Relaxed structures from a DFT study of these cases:
- N on O's site near the interface of amorphous HfO2 on amorphous InGaZn4O7
- N on O's site with added H near the interface of amorphous HfO2 on amorphous InGaZn4O7

They can include metastable forms and reference structures, such as a clean host or a free molecule. Learned potentials proposed many of the starting structures, and made any amorphous part.

A periodic cell (Ga11Hf40In11O157Zn44), relaxed in r2SCAN:
263
Lattice="11 0 0 0 11 0 0 0 26.5684" pbc="T T T"
O 4.36 8.591 0.1
O 2.896 6.48 0.624
O 10.872 7.151 0.558
In 1.464 2.546 0.834
O 9.655 9.54 0.838
O 6.697 9.022 0.967
Zn 0.102 10.832 1.03
Zn 7.247 7.162 1.131
O 6.091 5.608 1.298
O 1.237 4.513 1.44
Zn 2.812 8.396 1.405
O 1.804 9.988 1.43
O 5.087 0.014 1.52
Zn 5.78 1.837 1.52
In 7.94 10.561 1.614
O 10.781 1.639 1.935
Zn 4.337 6.01 1.983
Zn 3.24 0.08 2.178
O 7.699 1.527 2.223
Zn 10.087 7.972 2.19
O 2.54 1.878 2.487
O 5.221 3.364 2.529
O 8.793 4.206 2.605
Zn 5.468 9.234 2.572
Ga 9.209 2.441 2.681
Zn 6.816 4.39 2.684
O 8.327 7.314 2.776
O 4.187 7.851 2.824
Zn 1.37 5.254 3.182
O 3.334 5.509 3.634
O 6.979 10.052 3.623
Zn 0.847 1.888 3.695
O -0.001 6.556 3.653
In 3.612 3.277 3.772
O 10.135 9.217 3.886
O 3.916 10.571 4.011
In 8.924 5.755 4.111
O 9.808 1.928 4.417
O 1.564 3.596 4.371
Zn 8.092 8.695 4.42
Zn 5.691 0.255 4.5
Ga 3.563 7.175 4.53
O 2.087 8.391 4.538
O 6.975 4.897 4.592
Zn 9.973 10.992 4.658
Ga 0.296 8.015 4.769
O 4.934 2.095 5.002
O 1.111 0.324 5.059
Ga 2.6 10.083 5.149
Zn 6.276 3.39 5.514
O 8.124 7.247 5.667
O 4.915 7.46 5.737
Zn 0.824 4.754 5.785
O 9.856 5.006 5.875
Zn 9.363 3.096 6.021
Zn 6.401 6.182 6.016
O 8.867 10.54 6.179
O 2.133 6.063 6.394
O 5.878 10.912 6.531
Ga 1.005 1.337 6.625
O 10.922 8.022 6.555
Zn 4.429 1.432 6.724
O 7.643 2.445 6.787
O 0.219 2.948 6.789
O 5.261 4.556 6.866
Zn 5.066 9.044 6.853
O 3.127 9.694 6.877
Ga 7.604 0.55 7.007
O 2.647 1.277 7.424
Zn 3.561 5.242 7.385
In 9.287 6.624 7.383
Zn 10.059 9.613 7.423
Zn 1.471 7.385 7.734
O 0.184 0.211 7.897
O 7.456 5.617 7.982
Zn 0.753 4.006 8.323
Ga 2.342 10.554 8.431
O 5.069 2.013 8.473
In 6.457 3.631 8.455
O 0.014 5.84 8.511
O 5.937 8.622 8.602
O 9.332 8.394 8.734
O 2.602 4.115 8.822
O 7.589 0.157 8.862
Zn 5.644 0.218 8.964
O 3.724 6.816 8.967
O 1.546 8.908 9.033
In 5.987 6.524 9.158
Zn 3.246 2.313 9.291
O 10.509 2.915 9.543
O 3.966 10.498 9.483
Ga 0.089 1.092 9.573
Zn 4.082 8.58 9.657
O 1.866 0.88 9.935
In 7.727 9.117 9.891
O 5.185 4.742 10.029
Ga 10.718 5.608 10.326
O 7.089 2.924 10.352
In 3.153 5.391 10.464
Zn 7.934 1.173 10.625
O 0.217 3.703 10.643
In 0.115 8.882 10.603
O 10.191 10.98 10.707
O 8.993 5.63 10.835
O 6.767 7.416 10.909
O 3.84 2.109 11.232
O 0.84 6.796 11.195
Zn 5.442 3.285 11.386
Zn 8.498 3.931 11.382
In 3.391 0.001 11.541
O 9.219 8.548 11.466
O 7.17 10.576 11.493
O 4.366 9.009 11.665
O 8.977 2.203 11.974
O 1.677 9.724 11.981
O 2.185 4.549 12.17
O 3.966 6.51 12.155
Zn 8.486 6.898 12.229
Ga 5.462 7.61 12.202
Zn 10.424 1.06 12.352
Zn 2.34 2.64 12.363
Zn 2.645 8.041 12.361
Zn 8.713 9.947 12.658
Zn 0.823 5.739 13.044
O 5.131 3.935 13.231
Zn 6.212 10.921 13.191
O 0.991 1.467 13.311
O 4.325 0.369 13.475
O 8.236 4.208 13.473
Zn 3.563 5.095 13.527
O 6.584 6.975 13.52
O 9.772 6.446 13.73
Zn 1.036 10.422 13.705
Ga 8.361 2.313 13.817
O 9.128 0.592 13.904
O 6.604 1.776 13.875
Zn 6.526 5.014 13.916
O 1.722 7.354 13.901
O 10.306 9.518 13.978
O 2.935 2.759 14.338
O 7.204 9.545 14.258
O 0.328 4.471 14.512
Zn 10.877 7.817 14.504
Hf 4.863 2.331 14.716
Hf 1.042 2.706 15.071
Hf 9.399 5.033 15.139
O 4.468 8.382 15.067
Zn 4.019 10.308 15.126
O 3.224 5.674 15.3
O 2.048 10.093 15.275
O 9.39 2.929 15.42
Hf 6.633 7.827 15.447
Hf 8.88 10.154 15.392
O 7.391 5.609 15.61
Hf 2.674 7.602 15.774
O 8.566 8.152 16.05
O 5.149 3.82 16.094
O 4.894 0.859 16.168
O 0.701 7.784 16.315
O 7.896 0.631 16.415
O 0.352 1.374 16.41
O 2.007 3.368 16.758
O 10.251 9.904 16.813
O 6.162 9.337 16.928
Hf 3.47 4.713 17.047
O 9.713 5.837 17.01
O 5.685 6.813 16.984
Hf 1.276 10.37 17.166
Hf 9.193 2.022 17.293
Hf 6.623 4.994 17.439
O 2.993 9.101 17.364
Hf 10.131 7.836 17.547
Hf 6.149 0.266 17.605
O 3.15 6.615 17.662
O 7.84 3.447 17.76
Hf 4.697 8.245 18.044
O 10.464 3.501 18.127
O 2.254 0.739 18.204
Hf 1.125 2.329 18.428
O 4.941 4.529 18.536
O 10.415 0.947 18.599
O 7.715 6.044 18.825
O 0.469 9.19 18.792
O 7.769 0.738 18.907
O 8.766 8.712 18.932
O 5.054 10.111 18.934
O 2.371 4.014 19.148
Hf 9.513 5.022 19.113
O 0.118 6.526 19.115
O 5.361 1.721 19.264
Hf 9.388 10.611 19.673
O 5.565 7.539 19.785
Hf 4.272 3.401 20.093
O 8.671 3.532 20.342
Hf 1.617 5.609 20.254
Hf 7.653 7.683 20.281
Hf 4.441 0.104 20.509
O 0.758 2.109 20.509
Hf 7.23 2.03 20.571
O 2.641 7.457 20.627
Hf 1.212 8.928 20.579
O 2.498 10.441 20.619
O 10.861 4.664 20.794
O 8.921 6.382 21.003
O 9.001 1.089 21.059
O 3.424 1.811 21.118
O 5.946 3.6 21.129
O 10.914 10.433 21.103
O 3.467 4.964 21.285
O 8.343 9.535 21.3
O 6.184 0.528 21.481
Hf 10.129 2.732 21.547
Hf 4.638 7.402 21.645
O 4.71 9.49 21.803
Hf 1.663 0.874 21.867
O 10.952 7.963 22.045
O 6.673 7.997 22.151
O 1.307 5.853 22.382
O 5.689 5.927 22.598
Hf 10.087 5.912 22.56
O 7.63 2.521 22.711
Hf 6.56 10.004 22.752
O 1.62 3.114 22.89
Hf 9.856 9.925 22.858
O 10.875 1.152 22.979
O 1.641 9.648 22.96
Hf 6.452 4.139 23.084
O 10.191 3.92 23.206
Hf 2.832 4.561 23.195
O 3.534 7.353 23.353
O 8.197 5.486 23.518
Hf 1.488 7.66 23.5
O 8.239 10.895 23.585
O 2.505 0.909 23.734
O 4.553 3.478 23.651
O 8.805 8.274 23.76
Hf 7.055 7.118 24.108
O 5.668 0.589 24.249
Hf 0.423 2.471 24.543
O 10.87 6.726 24.508
O 6.008 8.903 24.506
Hf 7.665 1.501 24.688
O 10.76 9.688 24.716
O 2.369 5.713 24.818
Hf 4.047 1.852 24.884
O 7.14 3.581 25.049
Zn 9.063 4.139 24.969
Hf 1.831 10.416 24.969
O 9.471 2.083 25.128
O 5.548 6.065 25.192
O 2.087 8.404 25.304
O 2.333 2.951 25.502
Hf 3.875 7.144 25.453
O 10.907 4.14 25.733
Hf 9.78 8.156 25.668
O 3.607 0.029 25.82
O 8.099 7.094 25.922
O 0.801 0.898 25.986
Hf 5.506 10.188 26.117
O 7.254 0.344 26.299
Zn 5.856 4.398 26.337
O 5.063 2.598 26.401
Hf 1.018 5.694 26.405
